Computed values

Calculations on orthorhombic Bi4MgNb2O12 [Fmm2] with HSE06 hybrid DFT yield a calculated E_gap of 4.28 eV.

With r2SCAN+rVV10, for the best-conducting or the mean polarisation, we obtain for trigonal ordered AgTe1.25Se0.75 [P-3m1] a lowest plasmon resonance energy (max-conductivity or avg. polarization) of 17.83 eV.

Calculations on tetragonal BaZnBi2 [I4/mmm] with r2SCAN+rVV10 yield a width of the energy window where the principal components of Re ε differ in sign of 1.07 eV, a C* of 13, a lightness in CIE L*a*b* colour space of 70, a redness (a*) of 0.00, a colour coordinate b* of -13 and a plasma energy (minimum over polarisation directions) of 0.65 eV.

Calculations on hexagonal YHSe [P-6m2] with derived from a calculation of masses (PBEsol's bands fitted to HSE06's, without spin-orbit coupling) yield a limited electron density-of-states effective mass (HSE06) of 0.28 m0.

Calculations on tetragonal TiPd8 [I4/mmm] with r2SCAN meta-GGA yield a net magnetic moment μ of 0.00 μ_B/atom.

Calculations on orthorhombic Ra2SrF6 [Immm] with HSE06 hybrid DFT yield a V/N of 19.9 Å³ per atom.

With r2SCAN+rVV10, we obtain for monoclinic Ca3C2H2(CN2) [Cm] a crystallographic density Dx of 2.14 g/cm3 and a cohesive energy (E_coh) of 5.06 eV atom⁻¹.

With r2SCAN meta-GGA, we obtain for rhombohedral La2PSe [R-3m] a lowest principal value of ρe-ph at 300 K from the r2SCAN functional of 20.16 μΩ·cm.

Calculations on Pt4B [R3c] with r2SCAN meta-GGA yield a V/N of 14.1 Å³ per atom.

With r2SCAN meta-GGA, we obtain for cubic ThRuTe [F-43m] a static εr of 39.8.

With r2SCAN+rVV10, we obtain for half-Heusler ScAuSn [F-43m] a net magnetic moment μ of 0.00 μ_B/atom.

When Ga2S3 (α) is measured, the optical gap is 3.42 eV (77 K). With HSE06 hybrid DFT, we obtain for orthorhombic gallium sesquisulfide [Imm2] a calculated E_gap of 2.62 eV.